Calculated properties

Within r2SCAN on r2SCAN+rVV10 geometries, a surface Ru atom (bonded to 2 H and 9 Ru, and to N of the adsorbate; 0.2 Å above the adsorbate-free surface's top heavy atom) beside reacted Sn(NMe2)4 (split into C6H18N3Sn (on Ru) and C2H7N (with H from the slab, with no bond to the surface)) on Ru(0001) slab with H adatoms in threefold fcc sites at full monolayer coverage (adsorbed at a surface density of 0.99 × 10¹⁴ per cm²) (remark: other products may be lower) is found to have a ground-state Bader charge of Ru of 0.27 e and a Bader charge on Ru in the core-hole state, including the charge of the hole of -0.04 e.